Compound	Symmetry	Functional	Result
K6EuI8	Fm-3m	HSE06	calculated band gap 3.62 eV
Sr$_2$Ag$_3$ZnAl$_4$	#115	r²SCAN	volume 21.7 Å³ per atom
ordered Hf$_{0.5}$Zr$_{1.5}$Zn	#123	r²SCAN	resistivity times mean free path along worst axis 41.2 ×10⁻¹⁶ Ω m²
C12H14N2O2S	P21	r2SCAN+rVV10	field gradient Vzz (S) 21.7 ×10²¹ V/m²; field gradient's asymmetry (S) 0.47; quadrupole coupling size (S) 36.4 MHz; highest NQR line (S) 18.9 MHz